Cs2HgBr3Cl (Cm) | DFT-r2SCAN | average ε∞: 3.140 | direction-averaged n(0): 1.772
CsRb2BiF6 (R3) | r²SCAN+D3(BJ)-ATM | average ε∞: 2.222 | direction-averaged n(0): 1.490 | refractive index difference ne − no: -0.014
Ag2Al2STeSe2 (C2), +0.5% biaxial strain in the (001) plane | DFT-PBEsol (remark: doubtful) | average ε∞: 7.578 | direction-averaged n(0): 2.753
Be4S3O (P-43m) | r²SCAN+D4 | average ε∞: 4.820 | direction-averaged n(0): 2.195 | refractive index difference ne − no: 0.000
BeMg4S3Te2 (R3m) | DFT-PBEsol (remark: doubtful) | average ε∞: 5.282 | direction-averaged n(0): 2.298
Ca2Al7GaO14 (P1) | DFT-PBEsol | average ε∞: 2.928 | direction-averaged n(0): 1.711
BaSrO4 (Pmmm), 1 + 1 superlattice | r²SCAN+D3(BJ)-ATM | average ε∞: 3.106 | direction-averaged n(0): 1.762
MgCdSeS (Pc) | DFT-r2SCAN | average ε∞: 5.115 | direction-averaged n(0): 2.262